| Crystal | Symmetry | Case | experiment | Functional | Computed band gap [eV] |
|---|---|---|---|---|---|
| MgGeP2 | I-42d | (110) surface, 6.2 Å film | bulk MgGeP2 (sphalerite, F-43m): band gap = 2.0 eV | SCAN | 0.8 |
| Y2Hf2O7 (yttrium hafnate) | C2/m, No. 12 | (010) surface plane, slab thickness = 14.1 Å | - | HSE03 | 4.8 |